Compound; System; Method; Remark; Result
gaseous AsH2(iPr); name: isopropylarsine; r2SCAN-D4//ωB97X-D3(BJ); -; adiabatic ionization energy 8.54 eV
an isolated pair of neutral P and Hg atoms; lowest electronic state found, relative to the separate atoms; scalar-relativistic MP2; not checked against measurements; "interatomic potential at 1.1 Å 87.58 eV; interatomic potential at 1.2 Å 56.41 eV; interatomic potential at 1.3 Å 36.69 eV; interatomic potential at 1.4 Å 23.91 eV; interatomic potential at 1.5 Å 15.52 eV; interatomic potential at 1.6 Å 9.981 eV"
single Ag atom on freestanding 1H-WSe2 monolayer with one Se vacancy in the top Se layer; -; rev-vdW-DF2 on r2SCAN+rVV10 geometries; the same calculation in r2SCAN+rVV10 missed its lab check; "binding energy at the most stable site, relative to the free atom (positive = bound) 2.08 eV; energy at the top of the pass-through barrier, relative to the atom far from the sheet 3.33 eV; energy at the most stable site relative to an adatom on the pristine sheet -1.50 eV; energy relative to an adatom on the pristine sheet at the transition state for passing through 3.92 eV"
the gas-phase dissociation GaCl2(NSi2H6) → GaCl2 + NSi2H6; -; ωB97M-V//ωB97X-D3(BJ); not checked against measurements; BDE(0 K) 3.89 eV